Computed values

According to r2SCAN, Cu₄ZnAl in C2/m has a calculated electronic band gap of 0.0 eV.

At the PBEsol+DMFT level, YMo₂Si₂C in P4/mmm shows a long-time d-shell moment in the paramagnet (maximum over sites) of 0.109 Bohr magnetons and a highest instantaneous on-site magnetic moment of the d electrons of 1.715 Bohr magnetons.

According to BEEF-vdW, a (110) slab of HfPdCu in I4mm (7.1 Å film) has an E_vac − E_F of 4.4 eV.

According to MACE-MPA-0 (machine-learned potential), O substituting for N (next to 2 Ti and 4 Zr) in HfZr4TiN6 in Pm (1 in 12) has a substitution energy of -1.7 eV.

At the N12-SX level, a (11-20) slab of FrScSe₂ in P6₃/mmc (10.0 Å film) shows an ionization potential (IP) of 4.1 eV.

At the r2SCAN level, Zr4Cu4Si3GeAs4 in I-42m shows a crystallographic density D_x of 6.848 g/cm³, a ⟨d_NN⟩ of 2.591 Å, a length of lattice vector a of 5.180 Å, a c of 19.44 Å, a mean bond length at the Ge site for 8-fold coordination of 2.715 Å and a mean bond length at the Si site for 8-fold coordination of 2.709 Å.

At the r2SCAN-L level, a (100) slab of Li₅CuO₄ in P-1 (13.2 Å film) shows an ionization potential (IP) of 4.3 eV.

According to v2-sregTM, W₃TaNb₂Pt₆ in C2/m has a mean density of states in a window of roughly ±0.4 eV centred on E_F of 0.666 states/eV per atom.

At the PBEsol level, a neutral missing O atom (v_O) in CaLa₂SnO in P4/mmm (30-atom cell, from the pure elements) shows a defect formation energy of 6.6 eV.

At the SevenNet-l3i5 (machine-learned potential) level, a (110) slab of Co₂ZnSi in P4/mmm (11.4 Å film) shows a surface energy of 1.5 J m-2.

According to optB88-vdW, a neutral Sb interstitial in Sr2YRh4Sb3 in P-4m2 (30-atom cell) has a mean density of states in a window of roughly ±0.4 eV centred on E_F of 0.620 states/eV per atom.

At the r2SCAN level, the (10-10) surface of ScZn2 in P63/mmc (13.5 Å film) shows a surface energy of 1.4 J m-2.